Computed values

Compound, Space group, Method, Mean distance from the W site to its first shell of neighbours [Å]
AgRu₅W₄, C2/m, r²SCAN, 2.833